Relaxed structures from a DFT study of Ga on Si's site at the C core of the Frank partial of vacancy type in SiC (P63mc)

They can include metastable forms and reference structures, such as a clean host or a free molecule. Learned potentials proposed many of the starting structures, and made any amorphous part.

The defect in the dipole's cell (C360GaSi359, charge -1), relaxed in r2SCAN:
720
Lattice="15.9459 -19.0004 0.0069 16.0182 19.0004 0.1043 0 0 12.3107" pbc="T T T"
Si 19.473 -8.434 0.048
Si 10.662 -5.572 0.023
C 21.252 -8.995 0.051
C 14.198 -6.488 0.051
C 19.481 -6.546 0.072
Si 15.982 -5.929 0.069
Si 21.236 -5.866 0.075
C 16.034 -4.059 0.106
C 21.254 -4 0.095
C 10.728 -3.711 0.081
Si 17.796 -3.438 0.111
Si 12.555 -3.338 0.11
C 8.99 2.863 0.118
Si 21.249 3.991 0.148
C 10.688 5.602 0.116
Si 7.115 5.747 0.066
C 16.011 5.929 0.124
C 21.276 5.851 0.107
Si 12.456 6.372 0.119
Si 17.77 6.571 0.116
C 7.125 7.656 0.064
C 12.467 8.251 0.097
C 17.767 8.462 0.092
Si 10.659 8.679 0.086
Si 15.991 9.078 0.092
C 10.662 10.561 0.065
C 17.876 -1.565 0.151
C 12.698 -1.511 0.189
Si 10.983 -0.874 0.234
Si 16.134 -0.936 0.162
Si 21.36 -0.914 0.151
C 16.129 0.93 0.195
Si 14.392 1.548 0.209
Si 19.541 1.551 0.224
C 14.296 3.409 0.163
C 19.494 3.421 0.157
Si 10.733 3.741 0.154
Si 16.033 4.055 0.154
C 11.048 0.917 0.296
C 21.278 0.915 0.305
Si 9.225 1.019 0.396
Si 6.361 0.224 1.211
C 4.493 -0.357 1.341
C 25.257 0.46 1.346
C 8 -3.319 1.426
C 2.624 -2.901 1.443
Si 4.46 -2.308 1.413
Si 0.79 0.323 1.421
C 16.781 -16.752 1.467
C 18.616 -14.199 1.518
C 13.232 -14.037 1.499
Si 15.031 -13.488 1.511
Si 20.405 -13.515 1.546
C 15.041 -11.569 1.542
C 9.73 -11.099 1.519
Si 13.285 -10.821 1.536
C 7.943 -8.392 1.504
Si 11.514 -8.146 1.54
C 6.165 -5.674 1.476
Si 7.974 -5.223 1.466
Si 24.229 -1.104 1.539
C 30.889 -0.306 1.535
Si 27.185 0.532 1.478
C 6.349 2.29 1.476
Si 2.665 2.877 1.465
C 20.399 -11.585 1.573
Si 18.606 -10.995 1.561
C 18.598 -9.095 1.581
C 13.267 -8.931 1.555
C 23.924 -8.748 1.6
Si 16.829 -8.456 1.577
Si 22.118 -8.306 1.595
C 16.846 -6.567 1.604
C 22.117 -6.437 1.61
C 11.525 -6.267 1.561
Si 18.61 -5.937 1.614
Si 13.342 -5.832 1.594
Si 23.865 -5.712 1.6
C 18.649 -4.064 1.643
C 13.407 -3.984 1.643
C 23.843 -3.892 1.598
Si 20.398 -3.405 1.642
Si 9.818 -3.014 1.615
Si 25.496 -2.978 1.592
C 29.105 -2.934 1.566
C 27.364 2.521 1.561
Si 29.187 3.027 1.573
Si 8.038 3.304 1.63
Si 23.878 3.801 1.577
C 8.028 5.218 1.617
C 23.932 5.646 1.588
Si 25.753 6.005 1.601
Si 9.775 6.094 1.646
Si 20.415 6.51 1.644
C 9.796 7.979 1.628
Si 7.981 8.373 1.605
C 15.122 8.421 1.635
C 20.417 8.391 1.622
Si 23.992 8.724 1.61
Si 13.328 8.939 1.631
Si 18.655 9.079 1.626
C 13.317 10.839 1.608
C 18.64 10.976 1.607
Si 11.509 11.296 1.602
Si 22.202 11.418 1.602
Si 16.858 11.634 1.604
C 11.493 13.212 1.589
C 16.838 13.556 1.583
Si 13.215 14.087 1.581
Si 18.639 14.175 1.575
Si 14.968 16.754 1.554
Si 15.187 -3.418 1.652
C 15.282 -1.554 1.7
C 20.493 -1.544 1.684
Si 13.552 -0.916 1.725
Si 18.733 -0.937 1.694
Si 16.961 1.561 1.733
C 11.682 3.32 1.705
C 16.898 3.438 1.697
C 22.093 3.359 1.691
Si 13.411 3.987 1.697
Si 18.642 4.056 1.692
C 13.372 5.84 1.663
C 18.641 5.931 1.659
Si 15.125 6.535 1.659
C 9.955 -1.181 1.804
C 13.573 0.926 1.758
C 18.699 0.927 1.752
Si 11.83 1.504 1.809
Si 22.168 1.514 1.883
C 8.768 -0.069 2.046
C 7.283 -0.558 2.609
Si 24.479 1.275 2.832
Si 7.185 -2.514 2.906
Si 3.569 0.304 2.913
C 14.039 -16.691 3.003
Si 15.873 -16.098 3.011
C 15.912 -14.172 3.045
Si 12.381 -13.296 3.043
Si 8.846 -7.848 3.042
C 8.835 -5.952 3.022
Si 5.315 -4.945 3.008
C 5.344 -3.002 2.968
C 1.716 -0.324 2.951
C 28.056 -0.27 3.039
C 3.585 2.238 2.996
Si 5.405 2.909 3.023
Si 17.712 -13.555 3.06
C 17.716 -11.635 3.092
C 12.383 -11.384 3.07
Si 15.942 -10.969 3.086
Si 21.263 -10.883 3.12
Si 10.636 -10.567 3.061
C 15.936 -9.074 3.109
C 21.252 -8.995 3.129
C 10.601 -8.679 3.072
Si 14.179 -8.365 3.102
Si 19.473 -8.434 3.126
Si 24.797 -8.043 3.14
C 14.2 -6.489 3.129
C 19.481 -6.546 3.15
C 24.798 -6.171 3.138
Si 15.984 -5.929 3.147
Si 10.663 -5.571 3.098
Si 26.519 -5.27 3.134
C 10.715 -3.708 3.149
Si 22.991 -3.317 3.136
C 26.49 -3.34 3.128
Si 28.155 -2.334 3.099
C 23.156 -1.421 3.11
Si 29.959 0.356 3.071
C 24.698 3.093 3.095
Si 26.543 3.326 3.111
C 5.38 4.876 3.077
C 26.601 5.247 3.135
Si 7.116 5.746 3.142
Si 23.074 6.33 3.14
C 7.125 7.655 3.141
C 23.075 8.202 3.147
C 10.662 10.561 3.142
C 21.303 10.847 3.144
C 15.973 10.981 3.147
Si 14.174 11.551 3.142
Si 19.538 11.589 3.142
C 14.144 13.493 3.122
C 19.527 13.508 3.12
Si 15.928 14.188 3.117
C 15.899 16.117 3.095
Si 17.728 16.75 3.083
Si 21.235 -5.866 3.152
C 16.038 -4.059 3.184
C 21.254 -4 3.173
Si 17.798 -3.438 3.189
Si 12.552 -3.337 3.184
C 17.877 -1.565 3.229
Si 16.135 -0.935 3.24
Si 21.36 -0.914 3.229
C 8.99 2.864 3.196
C 14.296 3.409 3.241
C 19.494 3.421 3.235
Si 10.734 3.742 3.231
Si 21.249 3.99 3.225
Si 16.033 4.056 3.232
C 10.688 5.603 3.193
C 16.011 5.929 3.202
C 21.275 5.85 3.185
Si 12.457 6.372 3.197
Si 17.771 6.572 3.194
C 12.467 8.251 3.174
C 17.768 8.463 3.169
Si 10.658 8.679 3.164
Si 21.321 8.959 3.157
Si 15.991 9.078 3.169
C 12.695 -1.511 3.266
Si 10.981 -0.872 3.315
C 16.13 0.93 3.272
Si 14.392 1.549 3.286
Si 19.541 1.551 3.301
C 11.047 0.918 3.373
C 21.278 0.915 3.383
Si 9.224 1.021 3.478
Si 6.358 0.226 4.301
C 4.491 -0.356 4.42
C 25.257 0.46 4.423
C 16.78 -16.752 4.543
Si 7.973 -5.22 4.542
C 7.998 -3.314 4.476
C 2.624 -2.901 4.521
Si 4.46 -2.308 4.5
Si 0.788 0.324 4.499
Si 2.664 2.878 4.543
C 18.615 -14.198 4.594
C 13.232 -14.037 4.577
Si 15.031 -13.488 4.589
Si 20.403 -13.513 4.621
C 15.041 -11.569 4.619
C 20.399 -11.583 4.649
C 9.73 -11.099 4.596
Si 18.606 -10.994 4.638
Si 13.285 -10.821 4.614
C 13.267 -8.931 4.633
C 7.943 -8.39 4.579
Si 11.514 -8.146 4.617
C 11.525 -6.266 4.635
C 6.166 -5.673 4.555
C 29.105 -2.934 4.642
Si 24.229 -1.104 4.617
C 30.888 -0.306 4.612
Si 27.185 0.531 4.555
C 6.348 2.293 4.554
C 27.364 2.521 4.639
Si 14.968 16.754 4.63
C 18.598 -9.095 4.658
C 23.924 -8.748 4.678
Si 16.829 -8.456 4.655
Si 22.117 -8.306 4.673
C 16.846 -6.567 4.683
C 22.117 -6.437 4.688
Si 18.61 -5.936 4.692
Si 13.342 -5.831 4.67
Si 23.865 -5.712 4.678
C 18.649 -4.064 4.721
C 13.408 -3.983 4.715
C 23.843 -3.892 4.675
Si 15.187 -3.418 4.727
Si 20.398 -3.405 4.72
Si 9.817 -3.012 4.692
Si 25.496 -2.978 4.67
Si 29.187 3.027 4.651
Si 8.038 3.307 4.708
Si 23.878 3.801 4.655
C 8.028 5.22 4.694
C 23.932 5.646 4.666
C 13.372 5.84 4.741
C 18.641 5.931 4.736
Si 25.753 6.005 4.679
Si 9.776 6.094 4.724
Si 15.125 6.535 4.736
Si 20.415 6.51 4.722
C 9.796 7.98 4.705
Si 7.981 8.373 4.682
C 15.122 8.421 4.712
C 20.417 8.391 4.7
Si 23.992 8.725 4.686
Si 13.328 8.939 4.709
Si 18.655 9.079 4.703
C 13.317 10.839 4.685
C 18.64 10.976 4.684
Si 11.509 11.296 4.679
Si 22.202 11.419 4.681
Si 16.858 11.634 4.682
C 11.493 13.212 4.666
C 16.838 13.556 4.66
Si 13.215 14.087 4.657
Si 18.639 14.175 4.655
C 15.282 -1.553 4.776
C 20.493 -1.544 4.762
Si 13.552 -0.916 4.803
Si 18.733 -0.937 4.773
C 13.574 0.927 4.834
C 18.699 0.927 4.83
Si 16.961 1.561 4.811
C 11.682 3.321 4.782
C 16.897 3.438 4.774
C 22.093 3.359 4.768
Si 13.411 3.988 4.775
Si 18.642 4.056 4.769
C 9.952 -1.179 4.882
Si 11.832 1.505 4.886
Si 22.168 1.514 4.961
C 8.767 -0.064 5.125
C 7.283 -0.557 5.69
Si 24.479 1.275 5.91
C 5.344 -3.003 6.047
Si 7.193 -2.524 5.989
C 1.712 -0.324 6.027
Si 3.565 0.304 5.993
C 14.039 -16.691 6.08
Si 15.873 -16.098 6.089
C 15.912 -14.172 6.123
Si 17.712 -13.555 6.138
Si 12.381 -13.296 6.121
C 12.383 -11.384 6.148
Si 10.637 -10.567 6.138
C 10.602 -8.68 6.149
Si 8.848 -7.848 6.117
C 8.839 -5.961 6.092
Si 5.315 -4.942 6.09
C 28.056 -0.27 6.116
Si 29.959 0.355 6.149
C 3.583 2.241 6.073
Si 5.4 2.922 6.097
C 17.716 -11.635 6.17
Si 15.942 -10.968 6.164
Si 21.263 -10.884 6.197
C 15.936 -9.073 6.186
C 21.251 -8.995 6.206
Si 14.178 -8.365 6.179
Si 19.472 -8.434 6.204
Si 24.797 -8.043 6.218
C 14.198 -6.488 6.207
C 19.481 -6.546 6.228
C 24.798 -6.171 6.216
Si 15.982 -5.929 6.225
Si 21.235 -5.866 6.23
Si 10.662 -5.568 6.173
Si 26.52 -5.27 6.212
C 10.728 -3.707 6.218
Si 22.991 -3.317 6.214
C 26.491 -3.34 6.205
Si 28.156 -2.334 6.177
C 23.156 -1.421 6.188
C 24.698 3.093 6.172
Si 26.543 3.326 6.189
C 5.377 4.884 6.151
C 26.601 5.247 6.213
Si 7.115 5.748 6.219
Si 23.074 6.331 6.217
C 7.125 7.656 6.218
C 23.076 8.204 6.224
C 17.767 8.462 6.246
Si 10.659 8.679 6.242
Si 21.321 8.96 6.235
Si 15.991 9.078 6.246
C 10.662 10.561 6.22
C 21.303 10.848 6.222
C 15.972 10.98 6.224
Si 14.173 11.551 6.22
Si 19.538 11.589 6.22
C 14.143 13.492 6.199
C 19.525 13.507 6.198
Si 15.925 14.188 6.195
C 15.893 16.117 6.169
Si 17.72 16.749 6.159
C 16.035 -4.059 6.261
C 21.254 -4 6.251
Si 17.796 -3.438 6.267
Si 12.555 -3.337 6.257
C 17.876 -1.565 6.307
C 12.696 -1.51 6.343
Si 16.134 -0.936 6.318
Si 21.36 -0.914 6.307
C 16.129 0.93 6.35
C 8.992 2.869 6.272
C 14.296 3.409 6.319
C 19.494 3.421 6.313
Si 10.734 3.743 6.309
Si 21.249 3.991 6.303
Si 16.033 4.055 6.31
C 10.689 5.604 6.271
C 16.011 5.929 6.279
C 21.276 5.851 6.262
Si 12.457 6.372 6.275
Si 17.77 6.571 6.271
C 12.467 8.252 6.252
Si 10.979 -0.872 6.394
C 11.052 0.919 6.447
Si 14.391 1.549 6.364
Si 19.541 1.551 6.379
C 21.277 0.915 6.461
Si 9.23 1.029 6.556
Si 6.342 0.262 7.371
C 8.036 -3.35 7.483
C 4.484 -0.355 7.497
C 25.257 0.46 7.501
C 16.781 -16.752 7.622
C 6.162 -5.672 7.634
Si 7.972 -5.209 7.607
C 2.606 -2.902 7.59
Si 4.447 -2.318 7.585
Si 0.789 0.323 7.578
Si 27.185 0.531 7.633
C 6.338 2.317 7.62
Si 2.665 2.878 7.622
C 18.616 -14.198 7.673
C 13.232 -14.037 7.655
Si 15.031 -13.488 7.667
Si 20.404 -13.514 7.7
C 15.041 -11.569 7.697
C 20.399 -11.584 7.728
C 9.73 -11.098 7.674
Si 18.606 -10.995 7.716
Si 13.285 -10.821 7.691
C 18.597 -9.095 7.736
C 13.266 -8.93 7.71
Si 16.829 -8.456 7.733
C 7.944 -8.386 7.657
Si 11.512 -8.144 7.695
C 11.522 -6.265 7.713
Si 13.338 -5.83 7.748
Si 25.497 -2.978 7.747
C 29.105 -2.934 7.72
Si 24.229 -1.104 7.694
C 30.889 -0.307 7.69
C 27.364 2.521 7.717
Si 29.187 3.026 7.729
Si 23.878 3.801 7.733
C 23.932 5.647 7.744
C 11.493 13.212 7.744
C 16.834 13.553 7.737
Si 13.215 14.086 7.735
Si 18.634 14.174 7.733
Si 14.968 16.753 7.708
C 23.924 -8.748 7.755
Si 22.117 -8.306 7.751
C 16.845 -6.567 7.76
C 22.117 -6.438 7.766
Si 18.61 -5.937 7.77
Si 23.865 -5.712 7.756
C 18.648 -4.064 7.799
C 13.403 -3.982 7.795
C 23.844 -3.892 7.753
Si 15.183 -3.418 7.806
Si 20.397 -3.405 7.798
Si 9.806 -3.011 7.755
C 20.493 -1.544 7.84
Si 8.034 3.309 7.783
C 22.093 3.359 7.846
Si 18.642 4.056 7.847
C 8.028 5.222 7.771
C 13.372 5.84 7.818
C 18.641 5.931 7.814
Si 25.753 6.006 7.756
Si 9.775 6.095 7.801
Si 15.125 6.535 7.814
Si 20.415 6.51 7.799
C 9.796 7.98 7.783
Si 7.981 8.373 7.76
C 15.122 8.421 7.79
C 20.417 8.39 7.777
Si 23.993 8.729 7.765
Si 13.328 8.939 7.786
Si 18.654 9.077 7.78
C 13.318 10.839 7.763
C 18.638 10.972 7.76
Si 11.509 11.296 7.757
Si 22.201 11.425 7.759
Si 16.856 11.633 7.759
C 15.281 -1.553 7.854
Si 13.55 -0.916 7.881
Si 18.733 -0.937 7.85
C 13.572 0.927 7.913
C 18.699 0.927 7.908
Si 16.96 1.561 7.888
C 11.681 3.321 7.861
C 16.897 3.438 7.852
Si 13.41 3.987 7.853
C 9.944 -1.173 7.956
Si 11.829 1.504 7.965
Si 22.168 1.514 8.038
C 8.769 -0.024 8.187
C 7.281 -0.421 8.765
Si 24.479 1.275 8.987
C 5.241 -3.036 9.124
Ga 7.184 -2.474 9.079
C 1.714 -0.324 9.107
Si 3.57 0.303 9.07
C 14.039 -16.692 9.158
Si 15.874 -16.098 9.167
C 15.912 -14.172 9.201
Si 17.712 -13.555 9.216
Si 12.381 -13.296 9.198
C 17.716 -11.635 9.248
C 12.383 -11.383 9.226
Si 15.942 -10.968 9.242
Si 10.636 -10.565 9.216
C 10.6 -8.677 9.227
Si 8.845 -7.841 9.196
C 8.832 -5.948 9.176
Si 5.298 -4.932 9.162
C 28.056 -0.27 9.194
Si 29.96 0.355 9.227
C 3.585 2.241 9.152
Si 5.405 2.916 9.18
C 24.698 3.093 9.25
C 5.379 4.881 9.233
Si 17.723 16.748 9.239
Si 21.263 -10.884 9.276
C 15.935 -9.073 9.264
C 21.252 -8.995 9.284
Si 14.177 -8.364 9.257
Si 19.472 -8.434 9.282
Si 24.797 -8.043 9.296
C 14.197 -6.488 9.284
C 19.481 -6.546 9.305
C 24.799 -6.171 9.294
Si 15.981 -5.929 9.302
Si 21.235 -5.866 9.308
Si 10.656 -5.565 9.251
Si 26.52 -5.27 9.29
C 16.034 -4.059 9.339
C 21.254 -4 9.328
C 10.71 -3.704 9.3
Si 17.795 -3.438 9.344
Si 12.544 -3.335 9.337
Si 22.991 -3.317 9.291
C 26.491 -3.34 9.283
Si 28.156 -2.335 9.255
C 23.156 -1.421 9.266
Si 26.543 3.326 9.266
C 26.601 5.248 9.29
C 10.688 5.603 9.349
Si 7.116 5.747 9.298
C 21.276 5.851 9.34
Si 23.074 6.332 9.295
Si 17.77 6.571 9.349
C 7.125 7.656 9.297
C 23.076 8.204 9.302
C 12.467 8.251 9.33
C 17.767 8.462 9.324
Si 10.659 8.679 9.319
Si 21.32 8.96 9.311
Si 15.991 9.077 9.324
C 10.662 10.561 9.298
C 21.301 10.846 9.299
C 15.972 10.98 9.302
Si 14.173 11.551 9.298
Si 19.533 11.586 9.297
C 14.143 13.492 9.278
C 19.513 13.492 9.275
Si 15.925 14.187 9.273
C 15.894 16.116 9.25
C 17.876 -1.565 9.384
C 12.693 -1.509 9.42
Si 16.134 -0.936 9.395
Si 21.36 -0.914 9.385
C 16.129 0.93 9.428
Si 14.391 1.549 9.442
C 8.986 2.869 9.352
C 14.296 3.409 9.397
C 19.494 3.421 9.39
Si 10.731 3.741 9.387
Si 21.249 3.991 9.381
Si 16.032 4.055 9.387
C 16.011 5.929 9.357
Si 12.456 6.372 9.352
Si 10.975 -0.873 9.467
C 11.049 0.919 9.53
C 21.277 0.915 9.538
Si 19.541 1.551 9.457
Si 9.224 1.028 9.629
Si 6.378 0.24 10.431
Si 4.445 -2.316 10.639
C 4.497 -0.356 10.571
C 25.257 0.46 10.579
C 16.781 -16.752 10.7
C 13.232 -14.037 10.732
Si 15.031 -13.488 10.744
C 7.945 -8.386 10.736
C 6.161 -5.675 10.707
Si 7.976 -5.225 10.713
C 8.043 -3.372 10.734
C 2.605 -2.901 10.686
Si 0.79 0.322 10.655
Si 27.185 0.531 10.711
C 6.346 2.305 10.715
Si 2.666 2.877 10.699
C 18.616 -14.198 10.751
Si 20.405 -13.515 10.779
C 15.041 -11.569 10.775
C 20.399 -11.584 10.806
C 9.73 -11.098 10.751
Si 18.606 -10.995 10.794
Si 13.285 -10.821 10.769
C 18.597 -9.095 10.814
C 13.266 -8.93 10.788
C 23.924 -8.748 10.833
Si 16.829 -8.456 10.81
Si 22.118 -8.306 10.828
Si 11.512 -8.144 10.772
C 16.845 -6.567 10.837
C 22.117 -6.438 10.843
C 11.521 -6.264 10.791
Si 18.61 -5.937 10.847
Si 13.338 -5.83 10.825
Si 23.865 -5.712 10.833
C 23.844 -3.892 10.831
Si 25.497 -2.978 10.825
C 29.105 -2.934 10.799
Si 24.229 -1.104 10.772
C 30.889 -0.306 10.768
C 27.364 2.521 10.794
Si 29.187 3.027 10.806
Si 23.878 3.801 10.81
C 23.932 5.647 10.821
Si 25.753 6.006 10.834
Si 7.981 8.373 10.838
Si 23.993 8.728 10.841
C 13.318 10.839 10.841
C 18.638 10.972 10.841
Si 11.51 11.296 10.835
Si 22.2 11.423 10.834
Si 16.857 11.633 10.837
C 11.493 13.212 10.822
C 16.834 13.553 10.817
Si 13.215 14.086 10.813
Si 18.634 14.174 10.807
Si 14.968 16.754 10.787
C 18.648 -4.064 10.876
C 13.401 -3.982 10.872
Si 15.182 -3.418 10.883
Si 20.397 -3.405 10.875
Si 9.82 -3.022 10.86
C 15.28 -1.554 10.932
C 20.493 -1.544 10.917
Si 18.733 -0.937 10.928
Si 8.034 3.308 10.864
C 11.681 3.32 10.938
C 16.897 3.438 10.93
C 22.093 3.359 10.924
Si 13.41 3.987 10.93
Si 18.642 4.056 10.925
C 8.028 5.222 10.851
C 13.372 5.84 10.896
C 18.641 5.931 10.892
Si 9.775 6.095 10.879
Si 15.125 6.535 10.892
Si 20.415 6.51 10.877
C 9.796 7.98 10.861
C 15.122 8.421 10.868
C 20.417 8.39 10.855
Si 13.328 8.939 10.864
Si 18.654 9.077 10.859
C 9.959 -1.184 11.036
Si 13.55 -0.917 10.957
C 13.573 0.926 10.992
C 18.699 0.927 10.986
Si 11.831 1.503 11.042
Si 16.96 1.561 10.966
Si 22.168 1.514 11.116
C 8.774 -0.073 11.278
C 7.287 -0.56 11.834
Si 7.194 -2.528 12.137
Si 3.574 0.302 12.141
Si 24.479 1.275 12.065
C 14.039 -16.691 12.236
Si 15.874 -16.098 12.244
Si 5.315 -4.944 12.236
C 5.345 -3.004 12.199
C 1.716 -0.324 12.185
C 3.586 2.239 12.23
C 15.912 -14.172 12.278
Si 17.712 -13.556 12.293
Si 12.381 -13.296 12.276
C 17.716 -11.635 12.325
C 12.383 -11.384 12.303
Si 15.942 -10.969 12.319
Si 10.637 -10.568 12.293
C 15.936 -9.073 12.342
C 10.602 -8.681 12.306
Si 14.178 -8.365 12.334
Si 8.848 -7.852 12.278
C 8.84 -5.967 12.264
Si 28.156 -2.334 12.333
C 23.156 -1.421 12.343
C 28.056 -0.27 12.272
Si 29.96 0.355 12.304
Si 5.405 2.913 12.256
C 24.698 3.093 12.328
Si 26.543 3.326 12.344
C 5.38 4.879 12.313
C 15.893 16.117 12.331
Si 17.72 16.749 12.318
Si 21.263 -10.884 12.354
Si 24.798 -8.043 12.373
C 24.799 -6.171 12.371
Si 26.52 -5.27 12.367
Si 22.991 -3.317 12.369
C 26.491 -3.34 12.361
C 26.601 5.247 12.368
Si 23.074 6.331 12.372
C 23.076 8.204 12.379
Si 21.321 8.959 12.389
C 21.303 10.847 12.377
C 15.972 10.98 12.381
Si 14.173 11.551 12.376
Si 19.538 11.589 12.374
C 14.143 13.492 12.356
C 19.526 13.507 12.352
Si 15.926 14.188 12.351
